Simulation summary

r2SCAN+rVV10 predicts that a C atom (bonded to 3 C and Ru) of intact adsorbed Ru(EtCp)2 on bare Ge(100), with buckled dimers (p(2×2)) (coverage 0.78 per nm²) (remark: partly dissociated, with a bond stretched by over 18%) has a shortest bond length C-C of 1.43 Å, a longest bond length C-C of 1.49 Å, a bond length C-Ru of 2.26 Å and a height above the adsorbate-free surface's top heavy atom of 2.9 Å.